* Li5MgSbTe2 (#164): DFT-HSE06 theoretical least direct gap 2.75 eV, theoretical band gap with spin-orbit coupling 1.79 eV